Calculated properties

HfZr₂TaS₈ (P2), sheet, 2 ML by r2SCAN+D3(BJ) -> WF 5.3 eV
CdSnPBi (R3m), (11-20)-oriented surface, 6.7 Å slab by DFT-PBE -> γ_surf 0.4 J/m2